First-principles data

We ran PET-OMAD-S+D3(BJ) (machine-learned potential) on Cd$_{5}$S$_{3}$Se$_{2}$ (space group Imm2, orthorhombic) and found that its formation energy is -0.59 eV atom⁻¹.
We ran MACE-MPA-0 (machine-learned potential) on SrPd$_{2}$P$_{4}$ (strontium palladium phosphide) (space group I4/mmm, tetragonal) and found that its formation energy is -0.63 eV atom⁻¹.
We ran GGA-PBEsol on Mg$_{2}$PtAg$_{3}$O$_{6}$ (magnesium platinum silver oxide) (space group C2/m, monoclinic) and found that its formation energy is -1.18 eV atom⁻¹.
We ran HSE on CdSnCl$_{6}$ (cadmium tin chloride) (space group R$\bar{3}$, rhombohedral) and found that its formation energy is -1.00 eV atom⁻¹.
We ran rVV10 on a two-dimensional crystal of In$_{2}$Po$_{5}$ (space group C2/m, monoclinic) (1L) and found that its formation energy is 0.05 eV atom⁻¹.
We ran r²SCAN on YScPd intermetallic (space group P$\bar{6}$2m, hexagonal) and found that its formation energy is -0.66 eV atom⁻¹.
When Zn2Mo3O8 (space group P63mc) is calculated with r2SCAN+rVV10 (remark: doubtful: this method may have relaxed the cell to another structure than the given one), the formation energy is -1.98 eV atom⁻¹.
When Sc2Hf5ZrN8 (space group I4/mmm) is calculated with rev-vdW-DF2 (remark: doubtful: it includes the strain energy of another functional's geometry), the formation energy is -2.05 eV atom⁻¹.